| Compound | Case | Functional | Remark | Latent heat of sublimation at 298 K [kJ/mol] |
|---|---|---|---|---|
| solid MgNb2(C2H6O)2(OEt)12 (C2H6O has SMILES CCO) | ordered model of a disordered molecular crystal, space group P1̄, Z = 1 (primitive cell) | rev-vdW-DF2 | this method missed its lab check on differences between like compounds; this functional's sublimation energies depend on the pseudopotentials | 173.8 |
| solid Mg(tmeda)(hfac)2 | molecular crystal, space group C2/c, 2 formula units per primitive cell | r2SCAN-D4//rev-vdW-DF2 | the same calculation in rev-vdW-DF2 missed its lab check on differences between like compounds | 109.5 |
| solid Ti(C6H10NO2)2(OtBu)2 (C6H10NO2 has SMILES CC([O-])=CC(=O)N(C)C) | molecular crystal, SG C2/c, 2 f.u./primitive cell | r2SCAN-D4//rev-vdW-DF2 | the same calculation in rev-vdW-DF2 missed its lab check on differences between like compounds | 135.5 |
| sublimation Ag2(thd)2(PEt3)2(s) → Ag2(thd)2(PEt3)2(g) | molecular crystal, SG P1̄, 2 f.u./primitive cell | r2SCAN+rVV10//rev-vdW-DF2 | the same calculation in rev-vdW-DF2 missed its lab check on differences between like compounds | 203.0 |
| solid Gd(C12H22NO2)3 (C12H22NO2 has SMILES CCC(C=C([O-])C(C)(C)C)=NCCOC) | molecular crystal, space group P-1, 2 formula units per primitive cell, hypothetical packing copied from the Nd analogue | r2SCAN+rVV10//rev-vdW-DF2 | the same calculation in rev-vdW-DF2 missed its lab check on differences between like compounds | 191.3 |